Calculated properties

## ligand-exchange pathway from ScBr<sub>3</sub> + GeH<sub>4</sub> to ScHBr<sub>2</sub> + GeH<sub>3</sub>Br in the gas phase
ωB97X-D3(BJ) results
length of the new scandium–hydrogen bond in the first reaction product: 1.78 Å
Mayer bond order of the first product's new scandium–hydrogen bond: 0.97
first product's Hirshfeld charge on scandium: 0.65 e
d(Ge–Br) of the new bond in the second product: 2.30 Å
Mayer bond order (MBO) of the newly formed Ge–Br bond in the second product: 1.01
Hirshfeld atomic charge of Ge in the second reaction product: 0.30 e